First-principles data

- tetragonal Ga5N4P (space group I-4m2): GFN1-xTB (tight binding) V/N 14.8 Å3/atom
- trigonal ordered Rb0.5Li0.5AgTe (space group P-3m1): PBEsol enthalpy of formation -0.58 eV/atom
- RuCoCuAl (space group P4mm), +4.5% shear strain between [001] and [110]: r2SCAN computed electronic band gap 0.00 eV
- monoclinic WAs2 (space group C2/m): PBEsol DOS within ~0.2 eV of EF 0.391 states/eV per atom
- monoclinic CoMnS3 (space group P21/m): HSE06 largest atomic spin magnetic moment 3.694 Bohr magnetons
- tetragonal MnCo2Al (space group P42/mmc): PET-OMat-S (machine-learned potential) aggregate shear-wave velocity VS 3.642 km/s, elastic Debye temperature θD 535.0 K
- monoclinic ordered PtCoGe0.5Si1.5 (space group Pm): r2SCAN enthalpy of formation -0.53 eV/atom
- mu-Nb6Co7 (space group R-3m), -2% uniaxial strain along [0001]: PBEsol lattice parameter a 4.837 Å, cell length c 25.16 Å, calculated density 9.478 g/cm3, mean NN distance 2.471 Å, shortest center-to-vertex distance in the Nb coordination polyhedron 2.553 Å, largest Nb–ligand distance in the first coordination shell 3.080 Å
- tetragonal Mo5RuGe2 (space group P-4m2): MACE-MPA-0 (machine-learned potential) enthalpy of formation -0.11 eV/atom
- La2PdPtIn2N2 (space group P21/m): r2SCAN In-site bond distance averaged over the first neighbor shell 2.245 Å
- orthorhombic ordered Sn0.25Ge0.75Se0.75Te0.25 (space group Amm2): SevenNet-l3i5 (machine-learned potential) V/N 25.9 Å3/atom
- cubic Sc2RuAu (space group Fm-3m): r2SCAN lattice parameter a 6.573 Å, calculated density 9.073 g/cm3, mean NN distance 2.846 Å
- rhombohedral YClAt2 (space group R3m): M11 computed electronic band gap 7.40 eV
- tetragonal Mn2Fe2PtNi3 (space group I4mm): r2SCAN (remark: doubtful: it relaxed to a cell whose proportions differ from the given one's by over 8%; without LO-TO splitting) highest phonon wavenumber at q = 0 (without LO–TO splitting) 296 1/cm
- tetragonal ordered AcY2O4I0.5Br0.5 (space group I4/mmm): r2SCAN average electron effective mass 0.87 mₑ
- CsRbMgH4 (space group Cmcm): r2SCAN computed electronic band gap 3.52 eV
- tetragonal Sc2PtGa (space group P4/mmm): MS-B86bl V/N 18.5 Å3/atom
- Mg2CuAlS4 (space group I-42m): MACE-MPA-0 (machine-learned potential) second-order elastic constant C44 32.02 GPa, Poisson's ratio from the Hill-averaged bulk and shear moduli 0.333, longitudinal sound speed in the polycrystalline material 5.959 km/s, aggregate shear-wave velocity VS 2.979 km/s, elastic Debye temperature θD 361.1 K
- tetragonal Y2OsPt3Si4 (space group P-4m2), biaxially strained by +1.2% in the (001) plane: PET-OMat-S (machine-learned potential) V/N 17.3 Å3/atom
- Pb2HgS2Te (space group Cm): PBEsol calculated density 7.878 g/cm3, mean NN distance 2.699 Å, lattice parameter a 17.47 Å, lattice parameter b 4.335 Å, cell length c 4.605 Å, conventional unit cell angle β 102.7 deg
- triclinic ZrTi2Pt2NiGe3 (space group P1), P1 ordering, 56% unlike pairs: PET-OMat-S+D3(BJ) (machine-learned potential) enthalpy of formation -0.82 eV/atom
- tetragonal CrO (space group P42/mmc), at the lattice parameters of CuO: r²SCAN+rVV10 DOS within ~0.2 eV of EF 0.259 states/eV per atom, average electron speed at the Fermi level 5.064 10⁵ m/s, spin polarization near the Fermi level -10.21 %, largest atomic spin magnetic moment 3.166 Bohr magnetons
- tetragonal TiPt2Al5 (space group I4/mmm): r2SCAN lattice parameter a 4.035 Å, cell length c 14.87 Å, calculated density 7.861 g/cm3, mean NN distance 2.599 Å, shortest center-to-vertex distance in the Pt coordination polyhedron 2.523 Å, largest Pt–ligand distance in the first coordination shell 2.887 Å
- orthorhombic InSb3Se2Te4 (space group Imm2): r2SCAN V/N 29.7 Å3/atom
- Cu3Ge (space group Pm-3m), +2.25% shear strain between [001] and [110]: MACE-MPA-0 (machine-learned potential) strain energy per atom 0.737 meV atom⁻¹, τ_shear 0.816 GPa
- MgCdZnSe3 (space group P63mc): PBEsol reciprocal of the direction-averaged inverse hole effective mass 0.314 mₑ, G_VRH 17.45 GPa, E_VRH 47.25 GPa, second-order elastic constant C11 77.57 GPa, second-order elastic constant C12 43.68 GPa
- In3BN2As2 (space group Pmm2): OFR2 DOS within ~0.2 eV of EF 0.396 states/eV per atom
- tetragonal Fe4Co2PdNi (space group P4mm): PBEsol lattice parameter a 2.673 Å, cell length c 12.93 Å, calculated density 9.104 g/cm3, mean NN distance 2.456 Å, shortest center-to-vertex distance in the Co coordination polyhedron 2.387 Å, largest Co–ligand distance in the first coordination shell 2.933 Å
- C2H8ClNOGe (space group P-1): LDA (remark: doubtful) reciprocal of the direction-averaged inverse hole effective mass 5.132 mₑ
- monoclinic ordered WGe0.5Sn1.5 (space group Cm), applied [010]–[001] shear of +6.75%: r2SCAN mean NN distance 2.731 Å, shortest center-to-vertex distance in the Ge coordination polyhedron 2.654 Å, largest Ge–ligand distance in the first coordination shell 3.064 Å
- monoclinic C6H4BClF3AsO2 (space group C2/c): r²SCAN+D3(BJ) V/N 13.5 Å3/atom
- orthorhombic Ru3Ni5 (space group Cmmm): SevenNet-l3i5 (machine-learned potential) bulk elastic modulus 252 GPa